First-principles data

* Ca2V3O8 (P63): r2SCAN+U highest phonon frequency ω_max 765 1/cm, average phonon frequency 366 1/cm, first-moment Debye temperature 702 K, widest gap in the phonon density of states 21 1/cm, zero-point energy 68.0 meV per atom, isochoric specific heat capacity (298 K) 0.682 J/g·K
* Zn2In2F7 (C2/m): r²SCAN (remark: has imaginary modes; may be too low, without LO-TO splitting) highest phonon frequency ω_max 438 1/cm
* SnIrSe (P21/c): r²SCAN highest phonon frequency ω_max 267 1/cm, average phonon frequency 162 1/cm, first-moment Debye temperature 310 K, widest gap in the phonon density of states 18 1/cm, zero-point energy 30.1 meV per atom, isochoric specific heat capacity (298 K) 0.182 J/g·K
* ScVSbO6 (C2/c): r2SCAN+U highest phonon frequency ω_max 746 1/cm, maximum ωLO(Γ) 746 1/cm, average phonon frequency 393 1/cm, first-moment Debye temperature 755 K, widest gap in the phonon density of states 0 1/cm, zero-point energy 73.2 meV per atom
* cubic Nd2O3: r²SCAN highest phonon frequency ω_max 567 1/cm, maximum ωLO(Γ) 567 1/cm, average phonon frequency 282 1/cm, first-moment Debye temperature 541 K, widest gap in the phonon density of states 37 1/cm, zero-point energy 52.4 meV per atom
* (H3O)NO3 (Pna21): r2SCAN+rVV10 highest phonon frequency ω_max 2996 1/cm, maximum ωLO(Γ) 2996 1/cm, average phonon frequency 968 1/cm, first-moment Debye temperature 1857 K, widest gap in the phonon density of states 889 1/cm, zero-point energy 180.0 meV per atom
* ScV2O6 (Cm): r2SCAN+U highest phonon frequency ω_max 952 1/cm, maximum ωLO(Γ) 949 1/cm, average phonon frequency 395 1/cm, first-moment Debye temperature 758 K, widest gap in the phonon density of states 47 1/cm, zero-point energy 73.5 meV per atom
* BaCa5Te6 (C2/m): r2SCAN+rVV10 highest phonon frequency ω_max 225 1/cm, maximum ωLO(Γ) 225 1/cm, average phonon frequency 117 1/cm, first-moment Debye temperature 224 K, widest gap in the phonon density of states 0 1/cm, zero-point energy 21.7 meV per atom
* YBiCu2O2S2 (P4mm): r²SCAN highest phonon frequency ω_max 579 1/cm, maximum ωLO(Γ) 556 1/cm, average phonon frequency 215 1/cm, first-moment Debye temperature 412 K, widest gap in the phonon density of states 0 1/cm, zero-point energy 39.9 meV per atom
* MgNiF5 (P2_1/c): r2SCAN+U highest phonon frequency ω_max 717 1/cm, average phonon frequency 318 1/cm, first-moment Debye temperature 611 K, widest gap in the phonon density of states 31 1/cm, zero-point energy 59.2 meV per atom, isochoric specific heat capacity (298 K) 0.790 J/g·K
* AlSb (P4_2/mnm): r2SCAN+rVV10 highest phonon frequency ω_max 352 1/cm, maximum ωLO(Γ) 349 1/cm, average phonon frequency 195 1/cm, first-moment Debye temperature 374 K, widest gap in the phonon density of states 83 1/cm, zero-point energy 36.3 meV per atom; vs expt.: AlSb (zincblende, F-43m): zone-centre LO phonon 339.6 cm⁻¹ (300 K, infrared reflection or Raman), Debye temperature 292 K (300 K)
* C12H14N4S2 (P-1): r2SCAN+rVV10 highest phonon frequency ω_max 3201 1/cm, average phonon frequency 1145 1/cm, first-moment Debye temperature 2197 K, widest gap in the phonon density of states 1411 1/cm, zero-point energy 213.0 meV per atom, isochoric specific heat capacity (298 K) 1.02 J/g·K